DFT results

At the HSE06 level, Na3TaSe3Te (Cmc21) shows a cell volume per atom of 28 Å³/atom.
At the PET-MAD-S 1.6 (machine-learned potential) level, tetragonal Nb-Al compound NbAl4 (I4/m) (remark: doubtful: the cell is unstable against strain in DFT) shows a single-crystal elastic constant C44 of 86.46 GPa, a VRH Poisson's ratio of 0.260, a polycrystalline longitudinal sound velocity of 6.547 km s⁻¹, a polycrystalline shear wave velocity of 3.730 km s⁻¹ and a ΘD (elastic) of 489.5 K.
According to PBEsol, hexagonal MgAuSb (magnesium gold antimonide) (P63mc) has a softest optical mode frequency at q = 0 (negative if unstable) of 31.46 cm-1.
According to r2SCAN, Rh4Co4Hg4Al3Ga (P-43m) (at 1.5 GPa) has a spin polarization near the Fermi level of -26.44 % and a largest on-site spin moment of 1.540 Bohr magnetons.
According to HSE06, hexagonal Y-Pd-In compound Y3Pd2In3 (P-62m) (biaxial ε∥ = -1.6%, (0001) plane) has a cell volume per atom of 23 Å³/atom.
According to PBEsol, tetragonal B2C3Co2LaY2 (I4/mmm) has a ΔEf of -0.3 eV/atom.
At the SevenNet-0 (machine-learned potential) level, trigonal MnO6SrTe (P312) shows a softest optical mode frequency at q = 0 (negative if unstable) of 111.3 cm-1.
According to r2SCAN, orthorhombic Ni-Pt-Al compound Ni3Pt9Al4 (Amm2) has a ΔEf of -0.7 eV/atom.
At the SevenNet-l3i5 (machine-learned potential) level, tetragonal In2Mg2PdPtZr2 (P-4m2) (remark: without LO-TO splitting) shows a highest phonon wavenumber at q = 0 (without LO–TO splitting) of 230 cm-1.
At the LDA level, A15 GeMo3 (pressurized to 3 GPa) shows a cell volume per atom of 14 Å³/atom.
At the PBEsol level, rhombohedral Ti2Nb2CrN5 (titanium niobium chromium nitride) (R-3m) (29% unlike-species pairs, R-3m ordering) shows a unit-cell parameter a of 3.007 Å, a c-axis length of 36.77 Å, a calculated density of 6.984 g/cm³ and an average nearest-neighbor distance ⟨dNN⟩ of 2.111 Å.
According to HSE06, rhombohedral Rh4S3Sb4Se (R3) (biaxial ε∥ = -1.5%, (0001) plane) has an out-of-plane strain normal to (0001) of 1.161 %.
At the LMBJ level, SrTaH7 (P21/m) (remark: doubtful) shows an average electron effective mass of 2.21 mₑ.
At the r2SCAN level, orthorhombic Co-Ni-Cu-Al compound Co2Ni3Cu2Al7 (Amm2) (biaxial ε∥ = -3%, (010) plane) shows a cell volume per atom of 11 Å³/atom.
At the WC level, tetragonal TiTa2Ge2 (titanium tantalum germanide) (P4/mbm) shows an average DOS within approximately ±0.2 eV of the Fermi level of 0.343 states/eV per atom.
According to LDA, orthorhombic Ti2NbB4 (titanium niobium boride) (Immm) has a cell volume per atom of 10 Å³/atom.